Task: estimate the OFR2 result for tetragonal Ba2CuH6 (barium copper hydride) (I4/mmm, #139).
Answer: ΔEf -0.39 eV atom⁻¹

Q: What does GGA-PBEsol give for orthorhombic Ag2PdSe2 (silver palladium selenide) (Immm, #71)?
A: The ΔEf is -0.05 eV atom⁻¹.

Task: estimate the GGA-PBEsol result for orthorhombic Zr-Fe-Ga compound Zr6FeGa5 (Immm, #71).
Answer: ΔEf -0.49 eV atom⁻¹

Q: What does r²SCAN give for CoNi2Al3 (P4/mmm)?
A: The ΔEf is -0.64 eV atom⁻¹.

Q: What does GGA-PBEsol give for tetragonal Ca2Co3As4 (calcium cobalt arsenide) (P4mm, #99)?
A: The ΔEf is -0.63 eV atom⁻¹.

Q: What does HSE give for orthorhombic Mn5CoSi6 (manganese cobalt silicide) (Immm, #71) (remark: not the ground state; doubtful)?
A: The ΔEf is 0.11 eV atom⁻¹.

Task: estimate the GGA-PBEsol result for rhombohedral SbAuF6 (R-3, #148).
Answer: ΔEf -1.76 eV atom⁻¹

Task: estimate the HSE result for tetragonal SrMoS4 (strontium molybdenum sulfide) (I41/amd, #141).
Answer: ΔEf -1.02 eV atom⁻¹

Task: estimate the PET-OMAD-S (machine-learned potential) result for orthorhombic Pb4SSeTe2 (Imm2, #44).
Answer: ΔEf -0.42 eV atom⁻¹

Task: estimate the HSE result for monoclinic NaZrPO5 (C2/c, #15).
Answer: ΔEf -2.90 eV atom⁻¹

Q: What does r²SCAN give for orthorhombic Ba4O2TeSe (Amm2, #38)?
A: The ΔEf is -2.47 eV atom⁻¹.

Task: estimate the r2SCAN+rVV10 result for Sc2Se (P-3m1).
Answer: ΔEf -1.14 eV atom⁻¹

Task: estimate the SevenNet-l3i5 (machine-learned potential) result for trigonal LaTaSbO6 (P312, #149).
Answer: ΔEf -2.51 eV atom⁻¹

Q: What does OFR2 give for monoclinic Cr-Pd compound Cr3Pd7 (C2/m, #12) (ferromagnetic configuration) (remark: doubtful: it includes the strain energy of another functional's geometry)?
A: The ΔEf is -0.03 eV atom⁻¹.

Task: estimate the vdW-DF-cx result for cubic carbon dioxide (Fm-3m, #225).
Answer: ΔEf 1.84 eV atom⁻¹

Q: What does GGA-PBEsol give for monoclinic Cu6Si2O7 (P2/c, #13)?
A: The ΔEf is -1.21 eV atom⁻¹.